Simulation summary

[HSE06+BSE] C2HgN2 (I-42d): binding energy of the lowest direct exciton = 1.604 eV, energy of the lowest bright exciton = 5.126 eV, refractive index at 589 nm with excitons = 1.739; vs measured: refractive index = 1.645 (at 589 nm, 298 K)
[DFT (r2SCAN)] Ru3CoAgAl4 (Fmm2), (001) biaxial strain, ε = +2.4%: lattice constant a = 4.510 Å, lattice constant b = 13.41 Å, lattice constant c = 8.408 Å, density = 7.547 g/cm³, mean distance to the nearest neighbour = 2.563 Å, shortest distance from Co to its first shell of neighbours = 2.593 Å
[MS1] La5P4Sb (C2/m), (001) biaxial strain, ε = +1%: density of states within about 0.2 eV of the Fermi level = 0.097 states/eV per atom
[DFT (r2SCAN)] Ti5Pb (Cmmm), +1% biaxial strain in the (001) plane: longest distance from Ti to its first shell of neighbours = 3.131 Å, strain normal to the (001) plane = -1.300 %
[DFT (r2SCAN)] CuAl8 (I4/mmm), (001) biaxial strain, ε = +1%: density of states within about 0.2 eV of the Fermi level = 0.310 states/eV per atom, energy relative to the unstrained cell = 2.128 meV/atom, mean in-plane stress, positive in tension = 2.141 GPa
[HSE06+D3(BJ)] Sn3S4Te2 (P3m1), (0001) biaxial strain, ε = +1%: calculated band gap = 0.00 eV
[DFT-PBEsol] VMnCo4Ga2 (R-3m), +3% biaxial strain in the (0001) plane, other dimensions held: net moment = 0.76 μB/atom
[r2SCAN+rVV10] PtMoSe3Te (Pm): volume = 22.7 Å³/atom
[DFT (r2SCAN)] TaAuGa2 (P4/mmm): density = 13.28 g/cm³, mean distance to the nearest neighbour = 2.800 Å, lattice constant a = 4.144 Å, lattice constant c = 3.768 Å, mean distance from the Au site to its 12 nearest neighbours = 2.844 Å
[hybrid DFT (HSE06)] Mg5RhZn (P4/mmm): calculated band gap = 0.00 eV
[GAM] HfPtS4 (C2/m) (remark: doubtful: it includes the strain energy of another functional's geometry): energy of formation = -0.53 eV/atom
[DFT-PBEsol] Pt2Al3 (P-3m1): density of states within about 0.2 eV of the Fermi level = 0.174 states/eV per atom
[WC] Ni3B2 (P4/mbm), at 6 GPa: density of states within about 0.2 eV of the Fermi level = 0.635 states/eV per atom
[r2SCAN+D3(BJ)] C4H12Cl2PtS2 (P21/c), at 0.5 GPa: volume = 10.9 Å³/atom
[MACE-MPA-0 (machine-learned potential)] KHSO3 (P-1): energy of formation = -1.57 eV/atom
[EAM (force field)] Fe2Pd7 (P-31m): shear modulus (Hill average) = 55.27 GPa, Young's modulus (Hill average) = 151.4 GPa, elastic constant C11 = 287.5 GPa, elastic constant C12 = 158.8 GPa, elastic constant C13 = 137.6 GPa, elastic constant C33 = 302.6 GPa
[SevenNet-l3i5 (machine-learned potential)] MgWMn2B4 (Pmmm), lattice fixed to that of MgCrMn2B4: bulk modulus = 270 GPa
[DFT-PBEsol] Zr6Co4AgAu (I4/mmm), uniaxially strained by +1% along [001]: density of states within about 0.4 eV of the Fermi level = 1.117 states/eV per atom, energy relative to the unstrained cell = 0.361 meV/atom, uniaxial stress, positive in tension = 0.750 GPa
[DFT-PBEsol] MnPt2Li (Fm-3m) (remark: not the ground state): elastic constant C12 = 135.8 GPa, elastic constant C44 = 101.0 GPa, largest spin moment on one atom = 3.521 μB, Poisson's ratio (Hill average) = 0.323, longitudinal speed of sound in a polycrystal = 4.135 km/s, transverse speed of sound in a polycrystal = 2.115 km/s
[optB88-vdW] TaSe2 (Fmm2), (010) biaxial strain, ε = +1%: density of states within about 0.2 eV of the Fermi level = 0.866 states/eV per atom, mean Fermi velocity = 2.427 10⁵ m/s, energy relative to the unstrained cell = 2.919 meV/atom, mean in-plane stress, positive in tension = 1.938 GPa
[DFT-PBEsol] Y6Au4AlGa (Cmmm): density of states within about 0.4 eV of the Fermi level = 0.643 states/eV per atom, energy relative to the I4/mmm order = -2.101 meV/atom
[DFT-PBEsol] BeSc2SiN4 (I-42m), lattice fixed to that of BeAl2SiN4: calculated smallest direct gap = 2.164 eV
[hybrid DFT (HSE06)] RuIr2Si2 (P-3m1): elastic constant C33 = 317.9 GPa, elastic constant C44 = 156.6 GPa, Poisson's ratio (Hill average) = 0.309, longitudinal speed of sound in a polycrystal = 5.666 km/s, transverse speed of sound in a polycrystal = 2.979 km/s, elastic Debye temperature = 413.3 K
[DFT (r2SCAN)] Ga4N3P (R3m): lattice constant a = 3.339 Å, lattice constant c = 33.27 Å, density = 5.457 g/cm³, mean distance to the nearest neighbour = 1.994 Å, shortest distance from N to its first shell of neighbours = 1.946 Å, longest distance from N to its first shell of neighbours = 2.019 Å